Computed values

Calculations on a surface Ru atom (bonded to 9 Ru, and to Ge of the adsorbate; 1.2 Å below the adsorbate-free surface's top heavy atom) beside reacted GeCl4 (split into Cl2Ge (on O and Ru) and 2 × Cl (on Ru)) on Ru(0001) with a quarter monolayer of atomic oxygen adsorbed at hcp hollows in a (2×2) arrangement (adsorbed at a surface density of 0.99 × 10¹⁴ per cm²) with PBEsol ΔSCF on r2SCAN+rVV10 geometries (remark: its lab check passed, but had no case like this; other products may be lower) yield a Ru 3d5/2 binding energy (referenced to the Fermi level, calibrated to one measured line) of 279.76 eV and a Ru 3d5/2 CLS relative to the substrate component of -0.23 eV.